{"compound": "N substituting for O near the interface of SiO2 on Si3N4", "system": "within a-SiO2, 5.2 Å beyond interface 2, first shell of 2 Si", "method": "HSE06", "remark": "one site in one model; this method missed its lab check", "one third of the trace of the 14N hyperfine tensor A, atom with the most spin, charge state 0 [MHz]": 24.1}
{"compound": "•N≡Si2Ga dangling bond with an added F, near the interface of Si3N4 on polar-face Al0.25Ga0.75N", "system": "within amorphous Si3N4, 1.3 Å from interface 1 (Al0.25Ga0.75N (0001), metal face, against Si3N4)", "method": "HSE06", "remark": "one site in one model; the passivant doesn't stay bonded at the defect; the defect moves or rebonds away from this site; this method missed its lab check", "one third of the trace of the 14N hyperfine tensor A, atom with the most spin, charge state -1 [MHz]": 18.3}
{"compound": "N substituting for O near the SiO2/GaN interfaces on both polar faces", "system": "2.3 Å deep in a-SiO2 on Ga-face GaN (0001), interface 1, 2 Si neighbours", "method": "HSE06", "remark": "one site in one model; this method missed its lab check", "one third of the trace of the 14N hyperfine tensor A, atom with the most spin, charge state 0 [MHz]": 24.4}